| formula | space group | theory | result |
|---|---|---|---|
| SrRhBi | Pnma, #62 | r2SCAN+rVV10 | per-atom electron population of the occupied Rh(4d) states 8.7; centroid of the occupied Rh 4d PDOS (E_F = 0) -1.84 eV; per-atom electron population of the occupied Bi(6s) states 1.7; centroid of the occupied Bi 6s PDOS (E_F = 0) -11.18 eV; per-atom electron population of the occupied Bi(6p) states 3.8; centroid of the occupied Bi 6p PDOS (E_F = 0) -2.95 eV |
| YBiCr2O8 | F222, #22 | r2SCAN+U | per-atom electron population of the occupied Cr(3d) states 3.9; chromium 3d band centre (filled states only, valence band top at zero) -5.08 eV; per-atom electron population of the occupied O(2p) states 4.8; oxygen 2p band centre (filled states only, valence band top at zero) -4.32 eV |
| NiTiO3 | P1, #1 | r2SCAN+U | per-atom electron population of the occupied Ni(3d) states 8.2; nickel 3d band centre (filled states only, valence band top at zero) -2.80 eV; per-atom electron population of the occupied Ti(3d) states 1.9; titanium 3d band centre (filled states only, valence band top at zero) -3.80 eV; per-atom electron population of the occupied O(2p) states 5.0; oxygen 2p band centre (filled states only, valence band top at zero) -3.20 eV |
| Ti3NiPd2 | Cmmm | r2SCAN | per-atom electron population of the occupied Ti(3d) states 2.9; centroid of the occupied Ti 3d PDOS (E_F = 0) -1.85 eV; per-atom electron population of the occupied Ni(3d) states 8.8; centroid of the occupied Ni 3d PDOS (E_F = 0) -2.26 eV; per-atom electron population of the occupied Pd(4d) states 9.2; centroid of the occupied Pd 4d PDOS (E_F = 0) -3.93 eV |
| Na2Pb3Cl8 | C2/m, #12 | r2SCAN+rVV10 | per-atom electron population of the occupied Pb(6s) states 2.0; lead 6s band centre (filled states only, valence band top at zero) -5.84 eV; per-atom electron population of the occupied Pb(6p) states 1.3; per-atom electron population of the occupied Cl(3p) states 5.5; chlorine 3p band centre (filled states only, valence band top at zero) -1.77 eV |
| CoMnS4 | P21/c, #14 | r2SCAN | per-atom electron population of the occupied Co(3d) states 7.6; centroid of the occupied Co 3d PDOS (E_F = 0) -2.32 eV; per-atom electron population of the occupied Mn(3d) states 5.3; centroid of the occupied Mn 3d PDOS (E_F = 0) -3.40 eV; per-atom electron population of the occupied S(3p) states 4.5; centroid of the occupied S 3p PDOS (E_F = 0) -4.59 eV |
| LiGaCl4 | I-4, #82 | r2SCAN+rVV10 | per-atom electron population of the occupied Ga(4s) states 0.8; gallium 4s band centre (filled states only, valence band top at zero) -7.21 eV; per-atom electron population of the occupied Ga(4p) states 1.5; per-atom electron population of the occupied Cl(3p) states 5.5; chlorine 3p band centre (filled states only, valence band top at zero) -1.12 eV |
| CH3OSCl | P21/c | r2SCAN+rVV10 | per-atom electron population of the occupied C(2p) states 3.4; carbon 2p band centre (filled states only, valence band top at zero) -4.88 eV; per-atom electron population of the occupied H(1s) states 0.6; hydrogen 1s band centre (filled states only, valence band top at zero) -5.35 eV; per-atom electron population of the occupied O(2p) states 4.7; oxygen 2p band centre (filled states only, valence band top at zero) -3.40 eV |
| Mg2Pd2Ga | C2/c, #15 | r2SCAN | per-atom electron population of the occupied Pd(4d) states 9.5; centroid of the occupied Pd 4d PDOS (E_F = 0) -3.36 eV; per-atom electron population of the occupied Ga(4s) states 1.4; centroid of the occupied Ga 4s PDOS (E_F = 0) -6.46 eV; per-atom electron population of the occupied Ga(4p) states 2.8; centroid of the occupied Ga 4p PDOS (E_F = 0) -3.12 eV |
| YNiZn11 | C2/m, #12 | r2SCAN | per-atom electron population of the occupied Y(4d) states 3.0; centroid of the occupied Y 4d PDOS (E_F = 0) -2.17 eV; per-atom electron population of the occupied Ni(3d) states 9.1; centroid of the occupied Ni 3d PDOS (E_F = 0) -1.79 eV; per-atom electron population of the occupied Zn(3d) states 10; centroid of the occupied Zn 3d PDOS (E_F = 0) -7.67 eV |
| BiFeSc2O6 | R3, #146 | r2SCAN+U | per-atom electron population of the occupied Sc(3d) states 1.2; scandium 3d band centre (filled states only, valence band top at zero) -3.38 eV; per-atom electron population of the occupied O(2p) states 5.0; oxygen 2p band centre (filled states only, valence band top at zero) -2.86 eV |
| CaAuBi | P63mc, #186 | r2SCAN+rVV10 | per-atom electron population of the occupied Au(5d) states 9.7; centroid of the occupied Au 5d PDOS (E_F = 0) -5.28 eV; per-atom electron population of the occupied Bi(6s) states 1.8; centroid of the occupied Bi 6s PDOS (E_F = 0) -11.88 eV; per-atom electron population of the occupied Bi(6p) states 4.3; centroid of the occupied Bi 6p PDOS (E_F = 0) -3.35 eV |
| Co2CrO5 | C2/c, #15 | r2SCAN+U | per-atom electron population of the occupied Co(3d) states 7.1; cobalt 3d band centre (filled states only, valence band top at zero) -2.70 eV; per-atom electron population of the occupied Cr(3d) states 4.0; chromium 3d band centre (filled states only, valence band top at zero) -3.09 eV; per-atom electron population of the occupied O(2p) states 4.9; oxygen 2p band centre (filled states only, valence band top at zero) -3.93 eV |
| Ba2Au6SnSi | R-3m | r2SCAN | per-atom electron population of the occupied Sn(5p) states 3.4; centroid of the occupied Sn 5p PDOS (E_F = 0) -3.32 eV; per-atom electron population of the occupied Si(3p) states 3.3; centroid of the occupied Si 3p PDOS (E_F = 0) -4.41 eV |
| CuCoF5 | C2/c, #15 | r2SCAN+U | per-atom electron population of the occupied Cu(3d) states 9.1; copper 3d band centre (filled states only, valence band top at zero) -2.45 eV; per-atom electron population of the occupied Co(3d) states 6.6; cobalt 3d band centre (filled states only, valence band top at zero) -4.48 eV; per-atom electron population of the occupied F(2p) states 5.7; fluorine 2p band centre (filled states only, valence band top at zero) -2.54 eV |
| La5RhGa2 | Pbam, #55 | r2SCAN | per-atom electron population of the occupied Ga(4s) states 1.2; centroid of the occupied Ga 4s PDOS (E_F = 0) -5.65 eV; per-atom electron population of the occupied Ga(4p) states 2.2; centroid of the occupied Ga 4p PDOS (E_F = 0) -1.03 eV |
| YRhPdSi2 | I-4m2, #119 | r2SCAN | per-atom electron population of the occupied Y(4d) states 2.1; centroid of the occupied Y 4d PDOS (E_F = 0) -2.88 eV; per-atom electron population of the occupied Rh(4d) states 8.4; centroid of the occupied Rh 4d PDOS (E_F = 0) -3.22 eV; per-atom electron population of the occupied Pd(4d) states 9.2; centroid of the occupied Pd 4d PDOS (E_F = 0) -4.42 eV |
| Zr4RhGe | I422, #97 | r2SCAN | per-atom electron population of the occupied Zr(4d) states 3.0; centroid of the occupied Zr 4d PDOS (E_F = 0) -1.66 eV; per-atom electron population of the occupied Rh(4d) states 8.3; centroid of the occupied Rh 4d PDOS (E_F = 0) -3.17 eV; per-atom electron population of the occupied Ge(4s) states 1.3; centroid of the occupied Ge 4s PDOS (E_F = 0) -9.21 eV |
| Sc4PdCu2Ag | R-3m, #166 | r2SCAN | per-atom electron population of the occupied Ag(4d) states 9.7; centroid of the occupied Ag 4d PDOS (E_F = 0) -5.58 eV |
| ordered Cs1.5K0.5CuP | Pm, #6 | r2SCAN+rVV10 | per-atom electron population of the occupied P(3p) states 4.6; phosphorus 3p band centre (filled states only, valence band top at zero) -1.77 eV |
| CaLaGa3O7 | Cmm2, #35 | r2SCAN | per-atom electron population of the occupied La(5d) states 1.1; lanthanum 5d band centre (filled states only, valence band top at zero) -2.11 eV; per-atom electron population of the occupied La(4f) states 0.2; lanthanum 4f band centre (filled states only, valence band top at zero) -1.33 eV; per-atom electron population of the occupied Ga(4s) states 0.5; gallium 4s band centre (filled states only, valence band top at zero) -4.94 eV |
| Sc2CuZn | Fm-3m, #225 | r2SCAN | per-atom electron population of the occupied Sc(3d) states 2.0; centroid of the occupied Sc 3d PDOS (E_F = 0) -1.74 eV; per-atom electron population of the occupied Cu(3d) states 9.7; centroid of the occupied Cu 3d PDOS (E_F = 0) -3.25 eV; per-atom electron population of the occupied Zn(3d) states 9.9; centroid of the occupied Zn 3d PDOS (E_F = 0) -7.32 eV |
| Au4GeBi5 | C2/m, #12 | r2SCAN+rVV10 | per-atom electron population of the occupied Bi(6s) states 1.9; centroid of the occupied Bi 6s PDOS (E_F = 0) -11.00 eV; per-atom electron population of the occupied Bi(6p) states 3.1; centroid of the occupied Bi 6p PDOS (E_F = 0) -3.02 eV |
| VFePt6 | P4/mmm, #123 | r2SCAN | per-atom electron population of the occupied V(3d) states 3.7; centroid of the occupied V 3d PDOS (E_F = 0) -2.35 eV; per-atom electron population of the occupied Fe(3d) states 6.3; centroid of the occupied Fe 3d PDOS (E_F = 0) -4.32 eV; per-atom electron population of the occupied Pt(5d) states 9.0; centroid of the occupied Pt 5d PDOS (E_F = 0) -3.82 eV |
| EuRuGa | P4/nmm, #129 | r2SCAN | per-atom electron population of the occupied Eu(5d) states 1.6; centroid of the occupied Eu 5d PDOS (E_F = 0) -2.43 eV; per-atom electron population of the occupied Eu(4f) states 6.8; centroid of the occupied Eu 4f PDOS (E_F = 0) -0.36 eV; per-atom electron population of the occupied Ru(4d) states 7.4; centroid of the occupied Ru 4d PDOS (E_F = 0) -1.81 eV |
| MgPt3B | R-3m, #166 | r2SCAN | per-atom electron population of the occupied Pt(5d) states 9.0; centroid of the occupied Pt 5d PDOS (E_F = 0) -3.97 eV; per-atom electron population of the occupied B(2p) states 2.5; centroid of the occupied B 2p PDOS (E_F = 0) -5.72 eV |
| BaAg2Al | P63/mmc | r2SCAN | per-atom electron population of the occupied Ba(5p) states 6.0; centroid of the occupied Ba 5p PDOS (E_F = 0) -14.15 eV; per-atom electron population of the occupied Ag(4d) states 9.8; centroid of the occupied Ag 4d PDOS (E_F = 0) -5.20 eV; per-atom electron population of the occupied Al(3p) states 3.0; centroid of the occupied Al 3p PDOS (E_F = 0) -2.08 eV |
| KLiInI3 | P21/m, #11 | r2SCAN+rVV10 | per-atom electron population of the occupied K(3p) states 6.0; potassium 3p band centre (filled states only, valence band top at zero) -13.57 eV; per-atom electron population of the occupied In(5s) states 1.9; indium 5s band centre (filled states only, valence band top at zero) -2.58 eV; per-atom electron population of the occupied In(5p) states 1.0; per-atom electron population of the occupied I(5p) states 5.5 |
| NaBa4Bi3O12 | Im-3m, #229 | r2SCAN | per-atom electron population of the occupied O(2p) states 5.1; oxygen 2p band centre (filled states only, valence band top at zero) -1.46 eV |
| NiIrTe4 | P2/m, #10 | r2SCAN+rVV10 | per-atom electron population of the occupied Te(5p) states 4.1; centroid of the occupied Te 5p PDOS (E_F = 0) -3.51 eV |
| skutterudite YRu4P12 | - | r2SCAN | per-atom electron population of the occupied Y(4d) states 1.9; centroid of the occupied Y 4d PDOS (E_F = 0) -3.85 eV; per-atom electron population of the occupied Ru(4d) states 7.4; centroid of the occupied Ru 4d PDOS (E_F = 0) -2.49 eV; per-atom electron population of the occupied P(3p) states 3.4; centroid of the occupied P 3p PDOS (E_F = 0) -3.98 eV |
| Rb3Ho2BiS6 | C2/m, #12 | r2SCAN+rVV10 | per-atom electron population of the occupied Rb(4p) states 6.0; rubidium 4p band centre (filled states only, valence band top at zero) -10.31 eV; per-atom electron population of the occupied Ho(5d) states 1.8; per-atom electron population of the occupied Bi(6s) states 2.0; bismuth 6s band centre (filled states only, valence band top at zero) -9.35 eV; per-atom electron population of the occupied Bi(6p) states 2.1 |